Computed values

## RuCoCu2Al4 [P4mm], Zn substituting for Al (next to 6 Al, 4 Co and 4 Cu), 1 in 16
r²SCAN results
substitution energy: 0.86 eV

## BaRuO₄ [P2₁/c], N incorporated on the O sublattice (NO) (site 4 of 4), 1/16 substitution
r²SCAN results
substitution energy: 2.96 eV

## Sr₄HgPb₂ [R-3m], Ga incorporated on the Pb sublattice (GaPb), 1/8 substitution
GGA-PBEsol results
remark: doubtful
substitution energy: 1.10 eV

## In₂Ga₅Sb₇ [Cm], Si incorporated on the Sb sublattice (SiSb) (site 3 of 7), 1/21 substitution
LDA results
remark: doubtful: it includes the strain energy of another functional's geometry
substitution energy: 0.70 eV

## Pb₄Sn₂S₅Se [Pm], Br incorporated on the S sublattice (BrS) (site 1 of 5), 1/20 substitution
r2SCAN+rVV10 results
remark: doubtful: it includes the strain energy of another functional's geometry
substitution energy: 0.15 eV

## Mg₄La₂PtPd [Amm2], Lu incorporated on the La sublattice (LuLa) (next to 10 Mg and 3 Pd), 1/6 substitution
r²SCAN results
substitution energy: 0.27 eV

## Zr₃VN₄ [R-3m], Ti incorporated on the vanadium sublattice (Ti_V), 1/4 substitution
GGA-PBEsol results
substitution energy: -1.71 eV

## RhAuSn2 [P-3m1], Ru substituting for Rh, 1 in 9
GGA-PBEsol results
substitution energy: 1.01 eV

## In₃SeF₇, O incorporated on the F sublattice (OF) (site 1 of 3) in a sheet, 1/21 substitution
r2SCAN+rVV10 results
remark: doubtful: it includes the strain energy of another functional's geometry
substitution energy: 3.21 eV

## Mg2RuIn [P63/mmc], Pb substituting for In, 1 in 8
MS-B86bl results
remark: doubtful: it includes the strain energy of another functional's geometry
substitution energy: 0.34 eV

## In₄Te₂SeS [R3m], Al incorporated on the In sublattice (AlIn) (site 1 of 4), 1/16 substitution
r2SCAN+D3(BJ)-ATM+SOC results
substitution energy: -0.10 eV

## LiH2OCl [Pmma], F substituting for O, 1 in 8
r²SCAN results
remark: doubtful: the cell's symmetry or starting geometry may have kept it from a lower structure
substitution energy: 4.72 eV

## TiNi7 [Fm-3m], Mn substituting for Ti, 1 in 4
SevenNet-l3i5 (machine-learned potential) results
substitution energy: 1.67 eV

## Sc3GaO [Pm-3m], F substituting for O, 1 in 7
HSE06 results
substitution energy: 2.76 eV

## WSi₄C₅ [P3m1], Ge incorporated on the Si sublattice (GeSi) (site 2 of 4), 1/16 substitution
mBEEF results
remark: doubtful: it includes the strain energy of another functional's geometry
substitution energy: 1.40 eV

## IrIn₆ [P4/mmm], Cu incorporated on the Ir sublattice (CuIr), 1/4 substitution
HSE06 results
remark: doubtful
substitution energy: 0.81 eV